According to PBE, a thin (110)-oriented layer of RuFe (approx. thickness 8 Å, Ni instead of the outermost Ru) has an average nearest-neighbour interatomic distance of 2.484 Å, an out-of-plane distance between the outermost atoms of 6.328 Å and a distance from a substituent to the closest unsubstituted atom of the slab of 2.408 Å.
According to PBEsol+D3, the (11-20) surface of InGa2P3 (P3m1) (7.9 Å film) has an E_vac − E_VBM of 5.35 eV.
According to SevenNet-l3i5 (machine-learned potential), the (001) facet of monoclinic GaAlO3 (C2/m) (d_slab = 22.2 Å) has an E_surf of 1.13 J/m².
According to r²SCAN+D3(BJ), a substitutional Si impurity at the Al site (Si(Al)) in AlBNP (P-6m2) (x_Si = 11.1%) (remark: doubtful: the moment doesn't fit the electron count, so bands are partly filled on this k-mesh) has a net spin magnetization integrated over the cell of 0.556 μB and a largest local magnetic moment (spin contribution) of 0.031 μB.